Computed values

Within r²SCAN molecular dynamics, one impact of a neutral 25 eV Cl atom on pristine Ru(0001) (normal incidence, aimed 0.1 Å from the topmost Ru atom, impact parameters 0.10 Å to top-layer Ru and 1.48 Å to Ru lying 2.0 Å below the top, slab temperature 0 K) (remark: not checked against measurements; one trajectory, not a mean) is found to have a KE of reflected Cl of 5.48 eV, an E_f/E_i of the scattered Cl of 21.9 %, an off-normal exit angle of the reflected Cl projectile of 18 ° and a scattering angle θ of reflected chlorine (from the direction of incidence) of 162 °.